DFT results

polar o-ZrO2 co-doped on the cation sublattice with La (3.12%) and V (3.12%), stress-free, one quasi-random Zr30LaVO64 cell, single domain, axis 1 the long one and 3 along the polarization as counted from fluorite; r²SCAN+rVV10 (remark: not checked against measurements); piezoelectric tensor component e33 -1.96 C/m²; piezoelectric tensor component e31 -2.37 C/m²; piezoelectric tensor component e32 -2.06 C/m²; piezoelectric tensor component e15 -0.40 C/m²; piezoelectric tensor component e24 0.78 C/m²
zinc- and zirconium-codoped wurtzite GaN, with 8.33% and 8.33% of cation sites occupied, respectively, (0001) film at +2% biaxial strain, one quasi-random Ga40Zn4Zr4N48 cell, single domain; r²SCAN+rVV10 (remark: not checked against measurements); piezoelectric tensor component e33 1.50 C/m²; piezoelectric tensor component e31 -0.31 C/m²; piezoelectric tensor component e15 -0.19 C/m²; effective thin-film piezoelectric coefficient e31,f -0.81 C/m²
tin-doped ZrO2 in the polar Pca2_1 phase, Sn on 6.25% of cation sites, (001) film at 0% biaxial strain, one quasi-random Zr30Sn2O64 cell, single domain, axis 1 the long one and 3 along the polarization as counted from fluorite; DFT (LDA) (remark: not checked against measurements); piezoelectric tensor component e33 -1.98 C/m²; piezoelectric tensor component e31 -1.63 C/m²; piezoelectric tensor component e32 -1.84 C/m²; piezoelectric tensor component e15 -0.24 C/m²; piezoelectric tensor component e24 0.69 C/m²
polar orthorhombic (Pca2_1) ZrO2, Mg on 3.12% of cation sites, compensating O vacancies on 1.56% of O sites, uncompensated O vacancies on 3.12% of O sites, stress-free, one quasi-random Zr31MgO61 cell, single domain, axis 1 the long one and 3 along the polarization as counted from fluorite; DFT (LDA) (remark: not checked against measurements; functionals disagree widely); piezoelectric tensor component e33 -1.81 C/m²
phosphorus-substituted GaN in the wurtzite structure at an anion-site concentration of 8.33%, stress-free, Ga48P4N44 cell, single domain; DFT (LDA) (remark: not checked against measurements); piezoelectric tensor component e33 0.75 C/m²; piezoelectric tensor component e31 -0.38 C/m²; piezoelectric tensor component e15 -0.27 C/m²; effective thin-film piezoelectric coefficient e31,f -0.56 C/m²
Ho-doped polar orthorhombic Hf0.5Zr0.5O2 (Pca2₁) with Ho on 18.8% of cation sites and charge-compensating vacancies on 4.69% of O sites, stress-free, one quasi-random Hf13Zr13Ho6O61 cell, single domain, axis 1 the long one and 3 along the polarization as counted from fluorite; DFT-PBEsol (remark: not checked against measurements; the polar phase is strongly distorted; a more distorted form of the stress-free polar phase is lower; functionals disagree widely); piezoelectric tensor component e33 -0.18 C/m²
Pca2₁ Hf0.5Zr0.5O2 with 12.5% Y on cation sites and 6.25% F on anion sites, stress-free, one quasi-random Hf14Zr14Y4O60F4 cell, single domain, axis 1 the long one and 3 along the polarization as counted from fluorite; DFT-PBEsol (remark: not checked against measurements); piezoelectric tensor component e33 -1.24 C/m²; piezoelectric tensor component e31 -1.32 C/m²; piezoelectric tensor component e32 -1.33 C/m²; piezoelectric tensor component e15 -0.20 C/m²; piezoelectric tensor component e24 0.65 C/m²
polar o-ZrO2 co-doped on the cation sublattice with Mg (6.25%) and Nb (12.5%), stress-free, one quasi-random Zr26Nb4Mg2O64 cell, single domain, axis 1 the long one and 3 along the polarization as counted from fluorite; DFT (LDA) (remark: not checked against measurements); piezoelectric tensor component e33 -1.82 C/m²; piezoelectric tensor component e31 -1.58 C/m²; piezoelectric tensor component e32 -1.85 C/m²; piezoelectric tensor component e15 -0.19 C/m²; piezoelectric tensor component e24 0.84 C/m²
polar orthorhombic (Pca21) HfO2 with Sr on 6.25% of the cation sites and Nb on 12.5% of the cation sites, stress-free, one quasi-random Hf26Nb4Sr2O64 cell, single domain, axis 1 the long one and 3 along the polarization as counted from fluorite; r²SCAN+rVV10 (remark: not checked against measurements); piezoelectric tensor component e33 -1.20 C/m²; piezoelectric tensor component e31 -2.21 C/m²; piezoelectric tensor component e32 -1.80 C/m²; piezoelectric tensor component e15 -0.19 C/m²; piezoelectric tensor component e24 0.83 C/m²
wurtzite GaN with Ca on 18.8% of the cation sites and compensating vacancies on 6.25% of the N sites, stress-free, one quasi-random Ga39Ca9N45 cell, single domain; DFT (LDA) (remark: not checked against measurements; the gap is narrow, which makes responses unsure); piezoelectric tensor component e33 1.16 C/m²; piezoelectric tensor component e31 -0.50 C/m²; piezoelectric tensor component e15 -0.35 C/m²; effective thin-film piezoelectric coefficient e31,f -0.92 C/m²
strontium- and hafnium-codoped wurtzite GaN, with 8.33% and 8.33% of cation sites occupied, respectively, stress-free, one quasi-random Ga40Sr4Hf4N48 cell, single domain; DFT-HSE06 (remark: not checked against measurements); piezoelectric tensor component e33 0.90 C/m²; piezoelectric tensor component e31 -0.40 C/m²; piezoelectric tensor component e15 -0.31 C/m²; effective thin-film piezoelectric coefficient e31,f -0.71 C/m²
Mg-doped polar orthorhombic Hf0.75Zr0.25O2 (Pca2₁) with Mg on 6.25% of cation sites and charge-compensating vacancies on 3.12% of O sites, stress-free, one quasi-random Hf23Zr7Mg2O62 cell, single domain, axis 1 the long one and 3 along the polarization as counted from fluorite; DFT-HSE06 (remark: not checked against measurements); piezoelectric tensor component e33 -0.75 C/m²; piezoelectric tensor component e31 -1.08 C/m²; piezoelectric tensor component e32 -1.06 C/m²; piezoelectric tensor component e15 -0.08 C/m²; piezoelectric tensor component e24 0.55 C/m²